First-principles data

InGaZnO₄ in the amorphous phase, Ga atom (with a share of the trapped electrons; neighbours O at 1.82, 1.95 and 1.95 Å; nearest metal Zn at 2.81 Å; 1.39 Å from the defect) at an O vacancy (charge 0; the missing O was bonded to 2 In, 1 Ga and 1 Zn; nearest metals Ga at 1.4 Å, In at 2.0 Å, Zn at 2.5 Å, In at 2.7 Å and Zn at 3.2 Å)
functional: HSE06 on r²SCAN geometries
remark: such values missed their lab check; a learned potential made the glass
quadrupole coupling C_Q of ⁷¹Ga: -21.1 MHz
field-gradient asymmetry η: 0.18